| Formula | Case | Theory | Remark | log10(k∞,max/s⁻¹) at 300 °C | log10(k∞,max/s⁻¹) at 400 °C |
|---|---|---|---|---|---|
| gas-phase reaction MnCp(CO)2(CNMe) → MnCp(CO)(CNMe) + CO | CNMe: methyl isocyanide | a collision-limit estimate on CCSD(T)//PBE0-D3(BJ) | not checked against measurements | -0.1 | 2.8 |